Calculated properties

Task: estimate the HISS result for the C_Si point defect near the interface of SiO2 on Si3N4 (1.8 Å deep in the a-SiO2 layer measured from interface 2, bonded to 1 N and 3 O) (remark: one site in one model; one charge is only metastable; includes a wider rearrangement of the stack; its depth differs with its charge; the same calculation in HSE06 missed its lab check).
Answer: 0/-1 CTL referenced to the VBM of amorphous Si3N4 6.19 eV

Q: What does DFT (r2SCAN) give for H_i near the a-Al2O3/a-Si3N4 interface (on the a-Al2O3 side, 4.6 Å from interface 1, bonds: 1 O at charge +1, 1 Al at charge -1) (remark: one site in one model; a metastable level in HSE06; the H stays a proton, with its electrons on the stack's own atoms; its depth differs with its charge; the same calculation in HSE06 missed its lab check)?
A: The +1/0 CTL referenced to the VBM of amorphous Si3N4 is 1.95 eV.